According to HSE06 hybrid DFT, triclinic C₁₀H₁₂AgN₇O₃ (space group #2) has a calculated band gap of 3.79 eV.
At the r2SCAN meta-GGA level, tetragonal Al₂CrIr₂MgTi₂ (space group #115) shows a calculated band gap of 0.00 eV.
At the r2SCAN meta-GGA level, tetragonal titanium silicide (Ti₈Si) (space group #139) shows a calculated band gap of 0.00 eV.
According to HSE06 hybrid DFT, monoclinic C₁₀H₈Ag₃ClN₂O₄S₂ (space group #15) has a calculated band gap of 3.12 eV.
At the GW (G0W0@r²SCAN) level, La2Fe2O3S2 (space group I4/mmm) shows a calculated band gap of 1.32 eV.
At the HSE06 hybrid DFT level, monoclinic Br₃K₄N₂ (space group #15) shows a calculated band gap of 2.00 eV.
According to HSE06 hybrid DFT, orthorhombic Rb₂S₂SeTi (space group #63) has a calculated band gap of 2.03 eV.
At the r²SCAN+rVV10 level, triclinic rubidium thallium mercury bromide (RbTlHg₂Br₈) (space group #2) shows a calculated band gap of 1.77 eV.
At the HSE06 hybrid DFT level, trigonal strontium manganese copper arsenide (Sr₃Mn₂Cu₂As₄) (space group #164) shows a calculated band gap of 0.62 eV.
At the HSE06 hybrid DFT level, rhombohedral As₂ClCu (space group #160) shows a calculated band gap of 1.04 eV.
At the r2SCAN meta-GGA level, tetragonal Ca-Sc-Ga compound CaScGa (space group #129) shows a calculated band gap of 0.00 eV.
According to HSE06 hybrid DFT, PaTe2Br2 (space group C2/m) has a calculated band gap of 0.14 eV.